Calculated properties

ordered AuBr₀.₂₅Cl₀.₇₅ (Imm2, No. 44)
functional: r²SCAN+D3(BJ)
remark: doubtful: it includes the strain energy of another functional's geometry
formation energy: -0.27 eV/atom

V₂CO (R-3m, No. 166)
functional: LDA
formation energy: -1.38 eV/atom

Lu₂O₃ (R-3c, No. 167)
functional: PBE
remark: doubtful: it includes the strain energy of another functional's geometry
formation energy: -3.50 eV/atom
experimental value: Lu2O3 (cubic, Ia-3): formation enthalpy = -1878.2 kJ/mol (298 K)

ordered InSe₀.₅S₀.₅ (P-3m1, No. 164), two-dimensional structure, 1-layer
functional: rSCAN
remark: doubtful: it includes the strain energy of another functional's geometry
formation energy: -0.67 eV/atom

In₆Ga₆P₉Sb₂As (Pm, No. 6)
functional: PBE+D3(BJ)
remark: doubtful: it includes the strain energy of another functional's geometry
formation energy: -0.22 eV/atom

Ga₆P₅N (P31m, No. 157)
functional: PBE
formation energy: -0.36 eV/atom

ordered In₀.₅Ga₀.₅Se₀.₇₅Te₀.₂₅ (P3m1, No. 156)
functional: SCAN
remark: doubtful: it includes the strain energy of another functional's geometry
formation energy: -0.50 eV/atom

ZrN (P6₃/mmc, No. 194)
functional: PBEsol
formation energy: -1.92 eV/atom
experimental value: ZrN (B1, Fm-3m): formation enthalpy = -368.4 kJ/mol

Nb₂WVO₈ (Cmm2, No. 35)
functional: PBEsol
remark: not the ground state
formation energy: -2.43 eV/atom

ordered Ti₂Sn₀.₅Ge₀.₅O₆ (C222, No. 21)
functional: PBEsol
formation energy: -2.53 eV/atom

eta-AuSn₄ (Ccce, No. 68)
functional: MACE-MPA-0 (machine-learned potential)
formation energy: -0.08 eV/atom
experimental value: AuSn4 (η, Aea2): formation enthalpy = -38.7 kJ/mol (273 K)

ScZnAlO₄ (R3m, No. 160)
functional: PBE
remark: doubtful: it includes the strain energy of another functional's geometry
formation energy: -2.47 eV/atom

Sn2Pb2Si4C5Ge3 (Pm)
functional: MACE-MPA-0 (machine-learned potential)
formation energy: 0.52 eV/atom

W₄Sn₃MoS₁₆ (P-6m2, No. 187)
functional: LDA
remark: doubtful: it includes the strain energy of another functional's geometry
formation energy: -0.65 eV/atom

Cs₃LaLu₂S₆ (C2/m, No. 12)
functional: PBE+D3(BJ)
remark: doubtful: it includes the strain energy of another functional's geometry
formation energy: -1.99 eV/atom

zinc-blende GaP (F-43m)
functional: MS2
remark: doubtful: it includes the strain energy of another functional's geometry
formation energy: -0.41 eV/atom
experimental value: formation enthalpy = -102 kJ/mol (cubic)